Computed values

According to HSE06, the point defect Ta_{Al} in Ga3AlP4 (space group P-43m) (ordered structure, atoms exchanged with the bulk elements) (remark: a hybrid suits this metal reservoir poorly; not checked against measurements) has a formation energy with Fermi level in mid gap of 2.53 eV, a most stable charge with Fermi level in mid gap of 0.00 e, a formation energy with Fermi level at valence band top (charge +2) of 1.17 eV, a formation energy with Fermi level at valence band top (charge +1) of 1.57 eV and a formation energy with Fermi level at valence band top (charge 0) of 2.53 eV.